| Compound | Space group | System | Theory | Remark | Result | experiment |
|---|---|---|---|---|---|---|
| MnAl2HfO6 | R3 | - | DFT-PBEsol | not the ground state | Hill shear modulus 90.76 GPa; Young's modulus (Voigt–Reuss–Hill average) 234.1 GPa; elastic constant C11 366.9 GPa; elastic constant C12 176.1 GPa; elastic constant C13 98.43 GPa; elastic constant C33 249.5 GPa | - |
| intermetallic TiCoNi2Al4 | P4/mmm, No. 123 | - | PET-OMat-S (machine-learned potential) | - | Hill shear modulus 72.13 GPa; Young's modulus (Voigt–Reuss–Hill average) 185.0 GPa; elastic constant C11 245.6 GPa; elastic constant C12 75.70 GPa; elastic constant C13 112.4 GPa; elastic constant C33 184.4 GPa | - |
| intermetallic PtCo2Pd | P3m1, No. 156 | - | PET-OMat-S (machine-learned potential) | - | Hill shear modulus 77.93 GPa; Young's modulus (Voigt–Reuss–Hill average) 206.4 GPa; elastic constant C11 331.9 GPa; elastic constant C12 150.6 GPa; elastic constant C13 120.0 GPa; elastic constant C33 321.1 GPa | - |
| InSc4SeS2 | P2/m, No. 10 | - | SevenNet-l3i5 (machine-learned potential) | - | Hill shear modulus 34.90 GPa; Young's modulus (Voigt–Reuss–Hill average) 92.63 GPa; Poisson's ratio (Voigt–Reuss–Hill average) 0.327; polycrystalline longitudinal sound velocity 5.503 km s⁻¹; aggregate shear-wave velocity VS 2.789 km s⁻¹; ΘD (elastic) 341.5 K | - |
| intermetallic CoNi2Sn3 | P-3m1, No. 164 | in the CoNi2Al3 lattice | PET-OMat-S (machine-learned potential) | - | Hill shear modulus 91.01 GPa; Young's modulus (Voigt–Reuss–Hill average) 256.0 GPa; elastic constant C11 599.8 GPa; elastic constant C12 398.7 GPa; elastic constant C13 371.3 GPa; elastic constant C33 623.1 GPa | - |
| calcium tin telluride CaSnTe2 | P4/mmm, No. 123 | - | DFT-PBEsol | - | Hill shear modulus 24.44 GPa; Young's modulus (Voigt–Reuss–Hill average) 61.79 GPa; elastic constant C11 79.58 GPa; elastic constant C12 44.73 GPa; elastic constant C13 9.75 GPa; elastic constant C33 105.6 GPa | - |
| Zn5Hg2Se7 | R3m | - | PET-OMat-S (machine-learned potential) | - | Hill shear modulus 21.98 GPa; Young's modulus (Voigt–Reuss–Hill average) 57.54 GPa; elastic constant C11 81.93 GPa; elastic constant C12 33.62 GPa; elastic constant C13 31.24 GPa; elastic constant C33 95.87 GPa | - |
| intermetallic Fe3Pd5 | P4/mmm, No. 123 | - | MEAM (force field) | - | Hill shear modulus 40.02 GPa; Young's modulus (Voigt–Reuss–Hill average) 111.0 GPa; elastic constant C11 282.7 GPa; elastic constant C12 103.3 GPa; elastic constant C13 136.1 GPa; elastic constant C33 185.6 GPa | - |
| cadmium mercury zinc telluride Cd3Hg2ZnTe6 | P3m1, No. 156 | - | Stillinger-Weber (force field) | - | Hill shear modulus 18.02 GPa; Young's modulus (Voigt–Reuss–Hill average) 47.64 GPa; elastic constant C11 72.18 GPa; elastic constant C12 33.82 GPa; elastic constant C13 29.67 GPa; elastic constant C33 70.99 GPa | - |
| Mn7PdN2 | P4/mmm | - | MACE-MPA-0 (machine-learned potential) | not the ground state | Hill shear modulus 95.71 GPa; Young's modulus (Voigt–Reuss–Hill average) 237.3 GPa; elastic constant C11 267.1 GPa; elastic constant C12 76.52 GPa; elastic constant C13 97.15 GPa; elastic constant C33 296.0 GPa | - |
| strontium lanthanum tantalum oxide Sr2LaTaO6 | R-3, No. 148 | - | DFT-PBEsol | - | Hill shear modulus 47.77 GPa; Young's modulus (Voigt–Reuss–Hill average) 127.5 GPa; elastic constant C11 231.3 GPa; elastic constant C12 114.0 GPa; elastic constant C13 74.66 GPa | - |
| magnesium titanium nitride MgTiN2 | I-42d, No. 122 | - | DFT-PBEsol | - | Hill shear modulus 59.04 GPa; Young's modulus (Voigt–Reuss–Hill average) 156.2 GPa; elastic constant C11 203.1 GPa; elastic constant C12 111.5 GPa; elastic constant C13 127.1 GPa | - |
| Zr4RhCu | Cmmm | - | PET-MAD-S 1.6 (machine-learned potential) | - | Hill shear modulus 41.84 GPa; Young's modulus (Voigt–Reuss–Hill average) 110.8 GPa; Poisson's ratio (Voigt–Reuss–Hill average) 0.325; polycrystalline longitudinal sound velocity 4.598 km s⁻¹; aggregate shear-wave velocity VS 2.343 km s⁻¹; ΘD (elastic) 291.4 K | - |
| silver manganese oxide AgMnO2 | P-1, No. 2 | - | DFT-PBEsol | - | Hill shear modulus 35.00 GPa; Young's modulus (Voigt–Reuss–Hill average) 95.73 GPa; largest atomic spin magnetic moment 3.436 μB; Poisson's ratio (Voigt–Reuss–Hill average) 0.367; polycrystalline longitudinal sound velocity 4.992 km s⁻¹; aggregate shear-wave velocity VS 2.286 km s⁻¹ | - |
| intermetallic Ti8Pb | I4/mmm, No. 139 | - | PET-MAD-S 1.6 (machine-learned potential) | - | Hill shear modulus 44.47 GPa; Young's modulus (Voigt–Reuss–Hill average) 115.7 GPa; elastic constant C11 173.1 GPa; elastic constant C12 48.52 GPa; elastic constant C13 80.93 GPa; elastic constant C33 111.5 GPa | - |
| SnCdCu2S2Se2 | Amm2, No. 38 | - | PET-MAD-S 1.6 (machine-learned potential) | - | Hill shear modulus 22.16 GPa; Young's modulus (Voigt–Reuss–Hill average) 59.46 GPa; Γ-point frequency of the computational cell's topmost phonon branch 313.8 cm-1; energy difference ΔE with respect to the Fmm2 ordered configuration -1.227 meV per atom; Poisson's ratio (Voigt–Reuss–Hill average) 0.342; polycrystalline longitudinal sound velocity 4.180 km s⁻¹ | - |
| Ca2SiO4 | I4/mmm, No. 139 | pressure: 16 GPa | DFT-PBEsol | - | Hill shear modulus 130.2 GPa; Young's modulus (Voigt–Reuss–Hill average) 330.5 GPa; elastic constant C11 401.4 GPa; elastic constant C12 144.1 GPa; elastic constant C13 154.9 GPa | Ca2SiO4 (phase not stated) at ambient pressure: Young's modulus 140 GPa |
| intermetallic FeIr2 | P2_1/m, No. 11 | - | PET-OMat-S (machine-learned potential) | - | Hill shear modulus 195.0 GPa; Young's modulus (Voigt–Reuss–Hill average) 481.0 GPa; Poisson's ratio (Voigt–Reuss–Hill average) 0.234; polycrystalline longitudinal sound velocity 5.501 km s⁻¹; aggregate shear-wave velocity VS 3.244 km s⁻¹; ΘD (elastic) 453.4 K | - |
| ordered Zn0.5Hg0.5SiP2 | I-4, No. 82 | - | PET-OMat-S (machine-learned potential) | - | Hill shear modulus 46.32 GPa; Young's modulus (Voigt–Reuss–Hill average) 116.1 GPa; elastic constant C11 122.0 GPa; elastic constant C12 55.19 GPa; elastic constant C13 58.96 GPa; elastic constant C33 115.8 GPa | - |
| strontium chromium oxide SrCr7O12 | Im-3, No. 204 | - | MACE-MPA-0 (machine-learned potential) | - | Hill shear modulus 61.76 GPa; Young's modulus (Voigt–Reuss–Hill average) 166.2 GPa; elastic constant C11 293.8 GPa; elastic constant C12 122.4 GPa; elastic constant C44 49.49 GPa; Poisson's ratio (Voigt–Reuss–Hill average) 0.346 | - |
| barium copper cadmium telluride Ba2Cu2Cd2Te5 | C2/m, No. 12 | - | SevenNet-0 (machine-learned potential) | - | Hill shear modulus 10.58 GPa; Young's modulus (Voigt–Reuss–Hill average) 28.47 GPa; Poisson's ratio (Voigt–Reuss–Hill average) 0.346; polycrystalline longitudinal sound velocity 2.771 km s⁻¹; aggregate shear-wave velocity VS 1.346 km s⁻¹; ΘD (elastic) 140.8 K | - |
| α-CO | - | - | r2SCAN+rVV10 | - | Hill shear modulus 1.94 GPa; Young's modulus (Voigt–Reuss–Hill average) 5.14 GPa; elastic constant C11 5.83 GPa; elastic constant C12 4.33 GPa; elastic constant C44 3.60 GPa | C11 2.41 GPa (α, 61 K, ultrasonic), C12 1.44 GPa (α, 61 K, ultrasonic) |
| VP | I41md | - | GAM | - | Hill shear modulus 137.7 GPa; Young's modulus (Voigt–Reuss–Hill average) 337.0 GPa; elastic constant C11 351.8 GPa; elastic constant C12 218.3 GPa; elastic constant C13 115.3 GPa; elastic constant C33 277.8 GPa | - |
| intermetallic Ta3Ni4 | I4/mmm, No. 139 | - | MACE-MPA-0 (machine-learned potential) | - | Hill shear modulus 72.62 GPa; Young's modulus (Voigt–Reuss–Hill average) 190.8 GPa; elastic constant C11 215.2 GPa; elastic constant C12 148.5 GPa; elastic constant C13 128.6 GPa; elastic constant C33 304.4 GPa | - |